When bis(ethylcyclopentadienyl)ruthenium adsorbed on a full inhibitor layer of 3-hexyne (bound by hexyne → C6H9* + ½ H2; 3.3 per nm²), less one molecule per cell, on Mo (110), bare (1.54 nm² cell, gas at 10 Pa) is calculated with transition-state theory on rev-vdW-DF2//r2SCAN+rVV10 (remark: not checked against measurements; with estimated vibrations), the log10 θ_eq of the intact molecule at 250 °C, neglecting reactions is -9.3.

We ran RPBE on rescaled r2SCAN geometries on Cl in an interstitial position (Cl_i) in Ru in P6_3/mmc, #194 (another low site, Cl next to 4 Ru, 1.50 Å from the nearest ideal Ru site) (remark: not checked against measurements; the small cell strains the interstitial, raising its energy) and found that its energy relative to the most stable r2SCAN site (Cl with 6 Ru neighbors) excluding zero-point energy is 0.07 eV.

We ran r2SCAN+rVV10 on rev-vdW-DF2 geometries on an ordered monolayer of the aminosilane C14H16F17NSi (O-H* + R-SiMe2(NMe2) → O-SiMe2R* + HNMe2, R = 1H,1H,2H,2H-perfluorodecyl) on SiO2(0001) (α-quartz, 9.7 geminal SiOH/nm²) (remark: this kind of calculation missed its lab check) and found that its grafting density σ with minimum energy per molecule (σ = 1.95, 2.44 or 3.25) is 1.95 molecules/nm².

We ran DFT-r2SCAN on the F-N pair (F_O–N_O) in corundum (Al2O3) (charge 0, C1 symmetry, atom: the defect's N, with 4 Al as neighbours) and found that its on-site force constant along the stiffest axis (all other atoms fixed) is 37.3 eV/Å², its on-site force constant along the intermediate principal axis (all other atoms fixed) is 28.2 eV/Å² and its smallest eigenvalue of the on-site force-constant matrix with all other atoms held fixed is 17.6 eV/Å².

When monoclinic (P21/c) HfO2 with La on 12.5% of the cation sites and Ta on 12.5% of the cation sites (stress-free, one quasi-random Hf24La4Ta4O64 cell) is calculated with DFT (LDA) (remark: not checked against measurements; the polar phase is strongly distorted), the energy relative to the polar orthorhombic Pca2_1 phase is -2.4 meV per formula unit.

We ran CCSD(T)//PBE0-D3(BJ) on the gas-phase reaction Si(NHEt)(OMe)3 → Si(NH2)(OMe)3 + C2H4 (remark: not checked against measurements) and found that its enthalpy change of the reaction at 298 K is 63.2 kJ/mol.

When the gas-phase dissociation SnH2(OMe) → SnH(OMe) + H is calculated with ωB97M-V//ωB97X-D3(BJ) (remark: not checked against measurements), the bond dissociation energy (BDE) at 0 K is 1.49 eV.

We ran RPBE//r2SCAN+rVV10 on the etch step (*Si)(*SiH)2SiH + H2O(g) → (*SiH)2SiH(OH) + *SiH (H2O breaking the Si-Si back bond) on Si(110) with a single hydrogen atom chemisorbed on each first-layer silicon atom (1.25 nm² cell) (remark: r2SCAN+rVV10 missed its lab check on barriers) and found that its energy barrier from the adsorbed reactants to the transition state is 1.69 eV, its energy of the transition state with respect to the infinitely separated reactants is 1.73 eV, its backward barrier is 1.56 eV and its overall reaction barrier, taken as the greatest climb from any state to one after it is 1.73 eV.

When a free-standing (010) film of 4 cation layers cut from polar orthorhombic (Pca21) Hf0.5Zr0.5O2 (polar axis c, Hf and Zr in alternate planes, with 2 × (O replaced by 2 F) on each face per 27 Å² cell) is calculated with r2SCAN+rVV10 (remark: not checked against measurements; it may have no barrier to the lower form; only metastable), the interlayer relaxation between cation layers 1 and 2 relative to the bulk (numbered from the surface with the higher vacuum level) is -0.8 %, the interlayer relaxation between cation layers 2 and 3 relative to the bulk (numbered from the surface with the higher vacuum level) is -1.1 % and the interlayer relaxation between cation layers 3 and 4 relative to the bulk (numbered from the surface with the higher vacuum level) is 8.7 %.

We ran scalar-relativistic ωB97M-V on a free pair of neutral helium and iodine atoms (lowest electronic state found, relative to the separate atoms) (remark: not checked against measurements) and found that its interaction energy at a separation of 0.35 Å is 641.9 eV, its interaction energy at a separation of 0.4 Å is 462.0 eV, its interaction energy at a separation of 0.45 Å is 344.1 eV, its interaction energy at a separation of 0.5 Å is 262.9 eV, its interaction energy at a separation of 0.6 Å is 160.3 eV and its interaction energy at a separation of 0.7 Å is 99.82 eV.

When an O atom (bonded to 1 In, 1 Ga and 1 Zn; 2.94 Å from the defect) at an O vacancy (charge +2; the missing O was bonded to 1 In and 2 Ga; nearest metals Ga at 1.9 Å, Ga at 2.0 Å, In at 2.6 Å, In at 3.0 Å and Zn at 3.5 Å) in low-density non-crystalline InGaZnO4 (mass density 5.24 g/cm³) is calculated with DFT-r2SCAN (remark: such values missed their lab check; a learned potential made the glass), the ¹⁷O quadrupolar coupling constant C_Q is 6.17 MHz and the electric-field-gradient (EFG) asymmetry η is 0.31.

We ran HSE06 on r2SCAN geometries on an In atom (bonded to 5 O; 3.64 Å from the defect) at interstitial H (charge -1; as a hydroxyl; nearest metals In at 2.6 Å, Ga at 2.6 Å, Ga at 2.8 Å, In at 2.8 Å and In at 3.1 Å) in amorphous oxide with a metal composition of In:Ga:Zn = 10:1:1 (remark: such values missed their lab check, which had only other elements; a learned potential made the glass; it may ionize in a larger cell; metals trap two of the electrons, and in HSE06 such forms are almost never as stable as charge +1; includes a lasting rearrangement of the glass) and found that its ¹¹⁵In quadrupolar coupling constant C_Q is -345 MHz.

We ran B3LYP-D4/C-PCM with 12 explicit outer waters on aqueous [Cu(C3H6NO2)(H2O)4]⁺ (octahedral, doublet, ligand bound by 1 amine N and 1 carboxyl O; ligand, in any protonation state: β-alaninate) and found that its average bond distance between Cu and the carboxyl O of the ligand is 1.991 Å, its average Cu–N(amino) bond distance is 2.000 Å, its mean bond length ⟨Cu–O_w⟩ is 2.284 Å, its total number of HBs donated to the outer solvating waters is 9 and its number of hydrogen bonds accepted from outer-sphere water molecules is 6.

When an O atom (bonded to 2 In and 1 Ga; 3.33 Å from the defect) at an O vacancy (charge +2; the missing O was bonded to 3 In and 1 Ga; nearest metals Ga at 2.1 Å, In at 2.5 Å, In at 2.5 Å, In at 2.6 Å and Zn at 2.8 Å) in amorphous oxide with a metal composition of In:Ga:Zn = 4:1:1 is calculated with DFT-r2SCAN (remark: such values missed their lab check; a learned potential made the glass), the ¹⁷O quadrupolar coupling constant C_Q is -3.06 MHz and the electric-field-gradient (EFG) asymmetry η is 0.57.

We ran PBEsol ΔSCF on r2SCAN+rVV10 geometries on a surface Hf atom (bonded to 6 O; 0.9 Å below the adsorbate-free surface's top heavy atom) beside reacted MeOH (split into CH3O (on Hf) and H (on O)) on bare monoclinic HfO2(001) (coverage 0.95 per nm²) (remark: its lab check passed, but had no case like this; the surface is metastable, as it has a lower form; other products may be lower; less sure for a transition metal in a compound) and found that its Hf 4f7/2 binding energy shift relative to the substrate peak is 0.13 eV.

We ran r2SCAN+rVV10 on rescaled r2SCAN geometries on H migration by the interstitial mechanism in HfC in Fm-3m (remark: not checked against measurements) and found that its E_m (3D diffusion, without ZPE) is 0.69 eV and its activation energy for three-dimensional migration including r2SCAN zero-point energy is 0.53 eV.

When the gas-phase dissociative electron attachment e⁻ + AlCl(NHtBu) → AlCl + NHtBu⁻ is calculated with CCSD(T)//ωB97X-D3(BJ) (remark: not checked against measurements), the thermochemical threshold at 0 K is 1.42 eV.

We ran B2GP-PLYP-D3(BJ)//ωB97X-D3(BJ) on the gas-phase ion-pair formation e⁻ + Al(vinyl)Cl → Al(vinyl)⁺ + Cl⁻ + e⁻ (remark: not checked against measurements) and found that its thermochemical threshold at 0 K is 7.81 eV.

When the vacancy-H pair (Va_B–H_i) in zinc-blende BN (charge 0, C3v symmetry, atom: the defect's H, with 1 N as neighbours) is calculated with DFT-r2SCAN, the Einstein wavenumber ν̃_E in the stiffest direction with the remaining atoms held fixed is 3195 1/cm, the second-highest vibrational wavenumber from the single-atom partial Hessian (all other atoms frozen) is 1201 1/cm and the Einstein-oscillator wavenumber ν̃_E for one atom vibrating along its axis of smallest force constant in an otherwise rigid lattice is 1183 1/cm.

We ran ωB97M(2) with measured sublimation enthalpies on the reaction Ir(MeCp)(chd)(g) + 9/2 CH3CH2OH(g) → Ir(s) + 9/2 CH3CHO(g) + 6 C2H4(g) (chd: 1,3-cyclohexadiene) (remark: the same calculation in ωB97M-V missed its lab check) and found that its reaction enthalpy at 298 K is 5.19 eV.

When Cl on As's site in zinc-blende GaAs in F-43m (charge +2, no free-carrier scattering, 1e20 defects/cm³) is calculated with r2SCAN + T-matrix and Boltzmann transport (remark: this method missed its lab check on dopants that give free carriers; the defect's scattering is probably a little low; rough, as a distortion around the defect is nearly unstable), the average phonon-defect scattering rate at 0.5 THz is 0.18 ns⁻¹, the average phonon-defect scattering rate at 1 THz is 4.8 ns⁻¹, the average phonon-defect scattering rate at 1.5 THz is 120 ns⁻¹, the average phonon-defect scattering rate at 2 THz is 39 ns⁻¹, the average phonon-defect scattering rate at 3 THz is 78 ns⁻¹ and the average phonon-defect scattering rate at 4 THz is 140 ns⁻¹.

We ran r2SCAN-D4//ωB97X-D3(BJ) on the gas-phase dissociative ionization e⁻ + SiEtF3 → SiEtF2⁺ + F + 2 e⁻ (remark: not checked against measurements) and found that its thermochemical threshold at 0 K is 14.48 eV.

When gaseous GeF3I (name: trifluoroiodogermane) is calculated with PBE0-D3(BJ)//ωB97X-D3(BJ) (remark: not checked against measurements), the adiabatic ionisation potential (AIP) is 10.60 eV and the adiabatic electron affinity (EA_a) is 2.13 eV.

When (cyclopentadienyl)tris(dimethylamido)hafnium adsorbed on a full inhibitor layer of isopropanol (bound by iPrOH → C3H7O* + ½ H2; 4.0 per nm²) on W (110), bare (1.48 nm² cell, gas at 10 Pa) is calculated with transition-state theory on rev-vdW-DF2//r2SCAN+rVV10 (remark: not checked against measurements; with estimated vibrations), the log10 θ_eq of the intact molecule at 250 °C, neglecting reactions is -9.7.